First-principles data

N_O defect in amorphous InGaZnO₄, at an O site originally bonded to Ga at 1.88 Å, Zn at 2.06 Å, Ga at 2.15 Å, In at 2.18 Å | HSE06 (relaxed in HSE06) (remark: a learned potential made the glass; not checked against measurements, and a related check on crystals missed; one site in one model; may include the glass's own relaxation; includes a lasting rearrangement of the glass) | correlation energy U 0.00 eV
α-quartz SiO2 in P3221, B on Si's site next to interstitial Cu, in its lowest form at each charge | hybrid DFT (HSE06) (remark: not checked against measurements) | hydrostatic strain-induced shift in formation energy for charge state q = 0 at ΔV/V = -1.5% -16 meV | hydrostatic strain-induced shift in formation energy for charge state q = 0 at ΔV/V = +1.5% 18 meV | ΔE_form (-2% biaxial strain, (001) plane, q = 0) -1 meV | ΔE_form (+2% biaxial strain, (001) plane, q = 0) 16 meV | formation energy at -1% strain under [100] uniaxial stress relative to the unstrained crystal, charge state 0, energetically most favourable orientation -16 meV | formation energy at +1% strain under [100] uniaxial stress relative to the unstrained crystal, charge state 0, energetically most favourable orientation -17 meV